Computed values

compound	space group	system	theory	remark	result
PbLa2ZnO6	#148	-	r2SCAN meta-GGA	-	calculated direct gap Eg,dir 1.851 eV
Mo2Ca2NO5	#123	on the lattice of Sr2Mo2NO5	PBEsol+DMFT	-	largest long-lived d-shell local moment in the paramagnetic state 0.220 Bohr magnetons; maximum instantaneous local moment of a d shell 1.672 Bohr magnetons; quasiparticle mass renormalization 1.256
HgAg2GeSOTe2	#1	+1% biaxial strain in the (001) plane, other dimensions held	DFT (PBEsol)	-	E_strain 1.360 meV/atom; mean in-plane stress σ∥ (positive = tensile) 1.042 GPa
Pd2PtCo	#119	-	HSEsol	-	density of states within about 0.2 eV of the Fermi energy 0.691 states/eV per atom; spin polarization around the Fermi energy -50.14 %; max. atomic spin moment ms 2.543 Bohr magnetons
H2InCl5	#1	-	HSE06+D3	-	volume 27 A^3/atom
Ca3AsBrCl2	P4/mmm	-	HSE06 hybrid DFT	-	calculated energy gap 2.6 eV
LuFeZn4	F-43m	-	HSE06 hybrid DFT	doubtful: the run may have ended in a false, metastable or unconverged electronic or spin state	net magnetization 0.3 Bohr magnetons per atom
C26H8F4N4S2	#14	at 0.5 GPa	DFT-LDA	doubtful: the gap is so narrow that the bands may be inverted	reciprocal of the direction-averaged inverse hole effective mass 4.114 mₑ
C18H10Cl2N2O4	#14	at 4.5 GPa	r²SCAN+D3(BJ)	without LO-TO splitting	highest phonon wavenumber at q = 0 (without LO–TO splitting) 3290 cm⁻¹
Ga3B3N4P2	#156	-	rev-vdW-DF2	-	density of states within about 0.4 eV of the Fermi energy 0.101 states/eV per atom
H4Hg2N2BrCl	Pmm2	-	HSE06+D3(BJ)	-	calculated direct gap Eg,dir 3.685 eV
CuPt5P	#123	-	DFT-LDA	-	density of states within about 0.2 eV of the Fermi energy 0.761 states/eV per atom
TlCuPtSc	#216	-	DFT-LDA	-	volume 17 A^3/atom
TlSnAgS3	#63	-0.8% biaxial strain in the (001) plane	DFT (PBEsol)	-	optical absorption threshold at 10 per micron 1.378 eV; R at 589 nm 45.87 %; real refractive index (589 nm) 4.541; real refractive index (193 nm) 1.371; imaginary part of the refractive index at 193 nm 1.954
SrPbPBr	#160	-	DFT (PBEsol)	-	bulk modulus 27 GPa
ordered AlP0.4As0.2Sb0.4	#1	-	HSE06 hybrid DFT	-	total energy with respect to the Imm2-ordered phase -9.661 meV/atom